{"formula": "GeTa2O6", "sg": "No. 9", "case": "at 600 kelvin", "xc": "r2SCAN", "κ_lat (a axis) [W/(m·K)]": 2.4, "κL,b [W/(m·K)]": 2.9, "κph ∥ c [W/(m·K)]": 3.8}
{"formula": "InTa7O19", "sg": "No. 188", "xc": "r2SCAN", "maximum longitudinal piezoelectric coefficient e33* [C/m2]": 0.24, "magnitude of dh [pC/N]": 0.0, "effective g33 along the optimum direction [mV m/N]": 21.9, "maximum k_t² [%]": 0.1, "highest e31,f under substrate clamping [C/m2]": 0.45, "maximum thin-film energy harvesting figure of merit [GPa]": 0.72}
{"formula": "CaSiTeO6", "sg": "P312", "case": "electrons", "xc": "HSE06 + spin-orbit coupling", "(PF/τ)_max (300 K) [×10¹⁰ W/(m K² s)]": 3.1, "(PF/τ)_max (600 K) [×10¹⁰ W/(m K² s)]": 8.4, "(PF/τ)_max (900 K) [×10¹⁰ W/(m K² s)]": 14}
{"formula": "Sr4AlTaO8", "sg": "No. 65", "xc": "r2SCAN", "average Sr vibrational frequency ωav [cm-1]": 144, "average Al vibrational frequency ωav [cm-1]": 403, "average Ta vibrational frequency ωav [cm-1]": 193, "average O vibrational frequency ωav [cm-1]": 407}
{"formula": "zirconium(IV) molybdate", "sg": "No. 31", "xc": "r2SCAN", "powder SHG coefficient [pm/V]": 1.25, "largest second-harmonic generation d coefficient for all-parallel polarisations [pm/V]": 2.64, "Miller's ratio [pm/V]": 0.084}
{"formula": "Dy3NS3", "sg": "No. 62", "xc": "r2SCAN", "optical dielectric constant": 6.43, "ionic dielectric constant": 11.9, "index of refraction": 2.54, "birefringence": 0.045, "electronic zero-frequency reflectivity R(0)": 0.189, "αe [Å³ per formula unit]": 22.5}
{"formula": "Ba2SrI6", "sg": "No. 189", "case": "at 300 kelvin", "xc": "r2SCAN+rVV10", "cutoff frequency for 50% of the phonon heat transport in 100 nm grains [cm-1]": 34, "cutoff frequency for 90% of the phonon heat transport in 100 nm grains [cm-1]": 88}
{"formula": "SrMg2Sb2", "sg": "No. 164", "xc": "r2SCAN + spin-orbit coupling", "remark": "The undoped crystal's own electrons and holes change the coefficient by 10 μV/K or more up to 10¹⁸ per cm³ at 900 K, and the second set's often at heavier doping and lower temperature too. Those values hang on the gap, and on giving electrons and holes the same relaxation time. r2SCAN usually makes a gap too narrow. HSE06 gives these bands a gap of 1.27 eV", "intrinsic carrier density at 600 K [cm^-3]": 1e+15, "intrinsic carrier density at 900 K [cm^-3]": 7.8e+16}